First-principles data

- ZrMnFe (Amm2): DFT (PBEsol) (remark: 29% if the elements aren't told apart) proportion of the equilibrium particle surface occupied by the dominant facet type 19 %
- BaMg2O3 (Immm): DD-RSH-CAM with spin-orbit coupling calculated VBM–CBM gap 6.29 eV
- SrCaYBiO6 (P-1): r²SCAN+rVV10 compression modulus 135 GPa
- GdPb (P4/mmm): r2SCAN meta-GGA total magnetic moment per atom 0.00 Bohr magnetons per atom